{"compound": "near-interface N vacancy complexed with 2 F atoms at SiO₂/GaN(11̄00)", "system": "0.5 angstroms inside the GaN from interface 1", "method": "DFT (r2SCAN)", "remark": "one site in one model; its depth differs with its charge; the same calculation in HSE06 missed its lab check", "Et − Ev (+1/-1), GaN [eV]": 2.34}